| Formula | Symmetry | System | Method | Remark | Result |
|---|---|---|---|---|---|
| Sc3Mn3Al7Si5 | P63/mmc | (0001) surface, ending in 3 Al over Si | DFT-r2SCAN | - | vacuum work function 4.51 eV |
| clinoenstatite (MgSiO3) | P2_1/c | N_O defect, 4e site (0.39, 0.22, 0.51) | r²SCAN with HSE06 band edges | - | zero-phonon line (ZPL) for electron capture at q = 0 3.87 eV; reorganization energy for electron capture by the q = 0 defect 1.38 eV; mean phonon energy ħω for electron capture at q = 0 89 meV; Huang–Rhys factor S (lower bound, electron capture, q = 0) 15.6; classical NMP barrier (e⁻ capture, initial charge state 0) 1.12 eV; emission peak energy for radiative electron capture in charge state 0 2.49 eV |
| CaSeO4 | I4_1/a | N_O defect, host decomposition products as atomic reservoirs | r²SCAN with HSE06 band edges | further charges may be stable | defect formation energy at mid-gap 5.05 eV |
| Sr2MgRhO6 | I4/m | (001) surface, MgRhO4-terminated, with Sr2O2 beneath, from the bulk band edges | DFT-HSE06 | - | ionisation energy 6.72 eV |
| bixbyite In2O3 | Ia-3 | C_O-V_O | DFT-HSE06 | the host may rearrange around C_O–v_O(+4) | metastable (5+/4+) transition level above the valence band 1.36 eV; metastable (5+/4+) transition level below the conduction band 1.24 eV; metastable (4+/3+) transition level above the valence band 2.49 eV; metastable (4+/3+) transition level below the conduction band 0.11 eV |
| Ca2MgCrN4 | Pmn2_1 | (110) surface, Mg-terminated, with CaN beneath | DFT-r2SCAN | - | γ_surf 0.72 J m-2 |
| Si | - | vacancy-mediated Te diffusion on the Si sublattice, diamond-cubic, q=0, unpaired electrons: 2 | DFT-r2SCAN | If the spin changes on the way, to 0 unpaired electrons, the barrier in r2SCAN could be as low as 1.95 eV; If the spin changes on the way, to 0 unpaired electrons, the barrier in HSE06 could be as low as 1.97 eV; this method missed its lab check | three-dimensional diffusion barrier 2.09 eV |
| Sr2Zr3O8 | C2/m | F_O defect, on the 8j site with fractional coordinates 0.1, 0.22, 0.89 | r²SCAN with HSE06 band edges | further charges may be stable | E_ZPL (hole capture, initial charge 0) 4.78 eV; lattice relaxation energy for hole capture by the 0 charge state 1.09 eV; average vibrational quantum for hole capture by a center of charge 0 63 meV; lower limit of the Huang-Rhys parameter for hole capture at q = 0 17.4; classical hole capture barrier (q = 0) 3.12 eV; vertical emission energy for radiative hole capture by the 0 state 3.69 eV |
| AgCuInGaTe4 | I-4 | (110) surface, Te-terminated, with AgGa beneath, from the bulk band edges | DFT-HSE06 | - | conduction band minimum below the vacuum level 4.17 eV |
| Cs2LiAl3F12 | R-3m | Si_Al defect | DFT-HSE06 | - | (1+/1-) transition level above the valence band 7.57 eV; (1+/1-) transition level below the conduction band 2.05 eV |
| MnSb2F12 | P-1 | (010) surface, terminated by half a plane of F, with Sb, half a plane of F and Mn beneath, from the bulk band edges | DFT-HSE06 | - | conduction band minimum below the vacuum level 5.80 eV |
| SrGa2O4 | P21/c | Li on Sr's site, site 4e at 0.22 0.61 0.23 | DFT-HSE06 | - | emission FWHM at 300 K for electron capture in charge state 0 0.80 eV |
| LaSbO4 | P21/c | (11-2) surface, ending in half a plane of O over O, 2 O, half a plane of O and Sb2O, from the bulk band edges | DFT-r2SCAN | - | ionisation energy 7.18 eV |
| Ir4PtAl5 | P4/mmm | (105) surface, Ir4PtAl5-terminated, with Ir4PtAl5 beneath | DFT-r2SCAN | - | change in distance of the outermost Pt atoms from the slab midplane on relaxation 0.02 Å |
| Nb2PS10 | P2_12_12 | (021) surface, P-terminated, with S, S and 8 S beneath | r²SCAN+rVV10 | - | change in distance of the outermost P atoms from the slab midplane on relaxation -0.01 Å |
| K5AgO2S | P4/mmm | - | r²SCAN+rVV10 with HSE06 band edges | only lower bounds | n-type pinning energy below the conduction band minimum 0.52 eV |
| LaNi | Cmcm | (010) surface, La-terminated, with Ni beneath | DFT-r2SCAN | - | vacuum work function 2.32 eV |
| SrCa2Ag | Cmcm | (010) surface, Sr-terminated, with 2 Ca beneath | DFT-r2SCAN | - | γ_surf 0.42 J m-2 |
| Sc5ZrIn6 | Immm | (123) surface, Sc5ZrIn6-terminated, with Sc5ZrIn6 beneath | DFT-r2SCAN | - | mean tensile surface stress (τ_11 + τ_22)/2 1.2 N/m |
| monoclinic ZrO2 | P21/c | La on Zr's site next to Si on Zr's site | DFT-HSE06 | the host may rearrange around La_Zr–Si_Zr(+1) | binding energy of the complex for La_Zr⁰ + Si_Zr¹⁺ → (La_Zr–Si_Zr)¹⁺ (positive = bound) 0.86 eV |
| MgPdPt2O6 | Cmmm | Pt_i defect, host decomposition products as atomic reservoirs | r²SCAN with HSE06 band edges | further charges may be stable | E_form at the VBM (q = +2) 2.73 eV |
| SrCo3(P2O7)2 | P2_1/c | (100) surface, terminated by O (out of PO), with half a plane of Sr, P (out of PO) and O beneath, from the bulk band edges | r²SCAN+U | - | ionisation energy 6.85 eV |
| BaLa4Cu4FeO13 | P4/m | (110) surface, BaFeO-terminated, with O beneath and, on the other side, O-terminated, with LaO beneath | DFT-r2SCAN | - | average surface formation energy 1.20 J m-2; directionally averaged mean tensile surface stress f 1.0 N/m |
| Ni3Ge2 | Pmma | (001) surface, NiGe-terminated, with 2 Ni beneath and, on the other side, Ge-terminated, with 2 Ni beneath | DFT-r2SCAN | - | average surface formation energy 1.47 J m-2; directionally averaged mean tensile surface stress f 1.8 N/m |
| Bi2In4S9 | P21/m | (100) surface, ending in BiS3 over BiIn, from the bulk band edges | r²SCAN+rVV10 | - | ionisation energy 6.77 eV |
| MgB9N | R-3m | (B_Mg + Mg_B) defect complex, charge: 0 | DFT-r2SCAN | ends as another defect, in which an exchanged atom lies far from the site that it was given | site-exchange energy for two neighboring atoms 7.63 eV |
| CsCl-type RuSi | Pm-3m | Pt as a dilute alloying solute | DFT-r2SCAN | it replaces Ru | E_sol at the solubility limit 1.54 eV; solute relaxation volume 4.3 Å³ per solute atom |
| SrBi2O6 | P-31m | Bi and Sr on each other's sites, charge: 0 | DFT-r2SCAN | - | site-exchange energy for two neighboring atoms 4.96 eV |
| MgGeTeO6 | P-31c | Al_Mg defect, host decomposition products as atomic reservoirs | r²SCAN with HSE06 band edges | further charges may be stable | E_form at the VBM (q = +1) -0.99 eV; E_form at the VBM (q = -1) 8.09 eV |
| C12H8CdN8S2 | P-1 | - | r²SCAN+rVV10 | - | layer thickness d (between outermost atomic centres) 4.22 Å; basal spacing of the crystal 5.34 Å; shortest interlayer contact 2.59 Å |
| RbC4N5 | P2_1/c | S_N defect, 4e site (0.12, 0.63, 0.91) | r²SCAN with HSE06 band edges | further charges may be stable | (1+/0) donor level above the valence band 2.97 eV; (1+/0) donor level below the conduction band 2.02 eV |
| Na8GeAs4 | Fd-3m | Ge_i defect, optimal growth conditions for forming the defect | r²SCAN with HSE06 band edges | - | defect formation energy at mid-gap 0.65 eV |